First-principles data

## amorphous oxide with a metal composition of In:Ga:Zn = 2:3:1, O atom (of those within 4 Å) whose 1s level changes most at an O vacancy holding one H (charge -1; with two electrons trapped on metals)
LAK ΔSCF on r2SCAN geometries results
remark: not checked against measurements; a learned potential made the glass; without the cell's charged background, about 0.2 eV higher per unit of positive charge; some sites may ionize in a larger cell; some sites aren't minima in HSE06; some sites include a lasting rearrangement of the glass; most sites are probably less stable than at charge +1
average O 1s chemical shift from the mean oxygen binding energy in the defect-free film (30 sites): -0.32 eV
shift in O 1s core-electron binding energy (ΔCEBE) from the O average of the film without defects, minimum of 30 sites: -1.27 eV
O 1s core-level binding energy shift relative to the O average in the defect-free film (maximum over 30 sites): 0.83 eV
O 1s XPS binding energy shift from the oxygen average of the defect-free film, mean of the 4 sites coordinated to 2 In and 1 Ga: -0.35 eV
O 1s XPS binding energy shift from the oxygen average of the defect-free film, mean of the 3 sites coordinated to 2 In and 2 Ga: 0.30 eV
O 1s BE shift vs. the defect-free film's O mean (average of the 6 sites with 2 In, 1 Ga, and 1 Zn nearest neighbors): -0.34 eV